DFT results

compound	space group	functional	bulk resistivity × MFP, basal plane [10⁻¹⁶ Ω m²]	ρ0λ along c [10⁻¹⁶ Ω m²]	polycrystalline Poisson's ratio ν (Hill average)
Sc₂TiNbGe₂	P4̄m2, no. 115	DFT (PBEsol)	13.26	25.13	0.322